am-InGaZnO4, O atom (neighbours Ga at 1.82 Å (which has 4 O), Zn at 2.02 Å (5 O), In at 2.10 Å (6 O)), defect-free quenched configuration #5, spectral broadening 1 eV, measured ZnO peak used as the energy calibration standard / r2SCAN with half a core hole (remark: such values missed their lab check; a learned potential made the glass) / E_onset (O K-edge, σ = 0.25 Mb) 531.77 eV / O K-edge absorption centroid position in the 528–548 eV window 538.82 eV / position of the 1st of 3 absorption peaks at the O K edge 534.6 eV / photon energy of O K-edge absorption peak 2 of 3 539.0 eV / E_peak (O K-edge absorption, peak 3 of 3) 542.7 eV